Calculated properties

Calculations on BaZrP2 (barium zirconium phosphide) in R-3m with PBEsol yield a bulk modulus of 77 GPa.
With PET-MAD-S 1.6 (machine-learned potential), we obtain for BaAl2S4 (barium aluminum sulfide) in I422 a bulk modulus of 36 GPa.
With PBEsol, we obtain for Ti2MoCo6Ni3 intermetallic in R3m a bulk modulus of 248 GPa.
With LDA, we obtain for cubic silver tantalate (lattice fixed to that of KTaO3) a bulk modulus of 212 GPa.
With SevenNet-0 (machine-learned potential), we obtain for HfTi2Zn2Al2 intermetallic in Cm (Cm-type order, 70% pairs of dissimilar atoms) a bulk modulus of 105 GPa.
With PET-OMat-S (machine-learned potential), we obtain for PuPd3C (plutonium palladium carbide) in Pm-3m a bulk modulus of 154 GPa.
Calculations on MnCo4Ga3 in Pmmm with PET-OMat-S (machine-learned potential) yield a bulk modulus of 169 GPa.
With MACE-MPA-0 (machine-learned potential), we obtain for Sc2TiO5 in Cmcm a bulk modulus of 160 GPa.
With PET-OMat-S (machine-learned potential), we obtain for Pt7Ni4 intermetallic in P-1 a bulk modulus of 219 GPa.
With r²SCAN, we obtain for LuGe (lutetium monogermanide) in Cmcm (lattice fixed to that of YGe) a bulk modulus of 62 GPa.
With PBEsol, we obtain for AuPd2NiSn2 intermetallic in P3m1 a bulk modulus of 151 GPa.
With PBEsol, we obtain for NaCdBr3 (sodium cadmium bromide) in R-3 a bulk modulus of 25 GPa.